DFT results

| crystal | system | functional | remark | electric quadrupole coupling constant C_Q of the O-17 nucleus [MHz] | asymmetry parameter of the nuclear quadrupole interaction |
|---|---|---|---|---|---|
| InGaZnO$_{4}$ in a low-density amorphous state at 5.53 g/cm³ | O atom (bonded to 2 In, 1 Ga and 1 Zn; to 1 In, 1 Ga and 1 Zn without the defect; 3.36 Å from the defect) at an O vacancy (charge 0; the missing O was bonded to 2 In and 1 Ga; nearest metals In at 1.5 Å, In at 2.0 Å, Ga at 2.9 Å, Ga at 3.2 Å and In at 3.2 Å) | DFT-r2SCAN | such values missed their lab check; a learned potential made the glass | 4.52 | 0.50 |